Simulation summary

PbSn [F222], -0.5% equibiaxial strain in (100)
functional: PBEsol
a-axis length: 3.216 Å
cell parameter along the b axis: 8.408 Å
lattice constant c: 42.78 Å
ρ: 9.357 g/cm³
average nearest-neighbor distance ⟨d_NN⟩: 3.081 Å
shortest bond length from Pb to its first coordination sphere: 3.087 Å

Heusler TaRu2Al, under 10 GPa
functional: MS2
V/N: 13.9 Å³ per atom

Pb3ZrHf2O9 [Cmmm]
functional: r2SCAN
remark: doubtful
ΔH_f: -2.70 eV per atom

InGaAlN3 [Cc], uniaxially strained by -0.8% along [010]
functional: PBE
V/N: 12.6 Å³ per atom

Ce2Cl3Br3 [Pm], uniaxially strained by -3.6% along [010]
functional: PBE+D3
computed energy band gap: 0.00 eV

CdSn3O4 [P4mm], lattice fixed to that of ZnSn3O4
functional: PBE
computed direct gap E_g,dir: 1.131 eV

PbCaH4 [Pmn2_1]
functional: PET-OMat-S (machine-learned potential)
ΔH_f: -0.06 eV per atom

LiScSTe [Pmm2], -3% biaxial strain in the (001) plane, other dimensions held
functional: revTPSS
computed energy band gap: 0.00 eV

PbAs2S4 [Pnma], +1.5% biaxial strain in the (010) plane, other dimensions held
functional: PBE
strain energy: 0.788 meV/atom
average in-plane stress (tensile positive): 0.448 GPa

Al3Ga2P3Sb2 [R3m]
functional: LDA
ΔH_f: -0.32 eV per atom

bismuth oxysulfide [I4/mmm]
functional: CHGNet 0.3.0 (machine-learned potential)
remark: without LO-TO splitting
ω_max(Γ): 406 cm-1

In2Sb2Se3Te3 [Imm2], -1% uniaxial strain along [001]
functional: PET-MAD-S 1.6 (machine-learned potential)
V/N: 28.4 Å³ per atom